1. W3Si4 in I4/mmm: AM05 (remark: doubtful: it includes the strain energy of another functional's geometry) energy of formation -0.44 eV per atom
2. TiMnPtZn in No. 119: HSE06 (remark: doubtful: it includes the strain energy of another functional's geometry) energy of formation -0.53 eV per atom